Computed values

With PBEsol on r2SCAN+rVV10 geometries, we obtain for a vacuum-separated Hf0.5Zr0.5O2 (001) slab containing 6 cation layers and constructed from the monoclinic structure (space group P21/c) (Hf and Zr in alternate planes, 2×1 cell, bare, doped with 2 La for Hf and 1 O vacancy per 53 Å² cell, dopants in the middle layers) (remark: not checked against measurements) an E_sol (from h-La2O3, releasing m-HfO2) of 0.389 eV per La.